## Mo1 O3 Y1 (space group #62), temperature: 300
Boltzmann equation in PBEsol results
average phonon linewidth-to-frequency ratio at room temperature from the Boltzmann transport equation with PBEsol: 4.53 %
κC/(κP + κC) at room temperature (PBEsol phonon BTE): 19.46 %

## orthorhombic gadolinium scandate, temperature: 300, grain: 20
Boltzmann equation in PBEsol results
average phonon linewidth-to-frequency ratio at room temperature from the Boltzmann transport equation with PBEsol: 3.46 %
κC/(κP + κC) at room temperature (PBEsol phonon BTE): 14.26 %

## BaV3O8 (space group P21/m), temperature: 300, grain: 50
Boltzmann equation in PBEsol results
average phonon linewidth-to-frequency ratio at room temperature from the Boltzmann transport equation with PBEsol: 6.93 %
κC/(κP + κC) at room temperature (PBEsol phonon BTE): 49.58 %

## Mo1 O5 P1 (space group #9), temperature: 300
Boltzmann equation in PBEsol results
average phonon linewidth-to-frequency ratio at room temperature from the Boltzmann transport equation with PBEsol: 2.00 %
κC/(κP + κC) at room temperature (PBEsol phonon BTE): 7.36 %